| Formula | Space group | Case | Method | Result |
|---|---|---|---|---|
| Ba₃Nb₂O₇ | I4/mmm, no. 139 | - | DFT (r2SCAN) | volume 15.1 Å³ per atom |
| BaHfSi3O9 | P321 | - | hybrid DFT (HSE06) | calculated least direct gap 6.38 eV |
| CaHgO₂ | R3̄m, no. 166 | sodium substitutional on calcium | the study of a defect (r²SCAN+rVV10, against HSE06's band edges, with one trapped carrier's self-interaction removed) | defect's formation energy in mid-gap, under the growth that favours it 0.77 eV |
| Ba₂ZrNbO₆ | R3̄m, no. 166 | - | DFT (r2SCAN) | density 6.15 g/cm³; energy above competing phases 126 meV/atom; cohesive energy 6.55 eV/atom |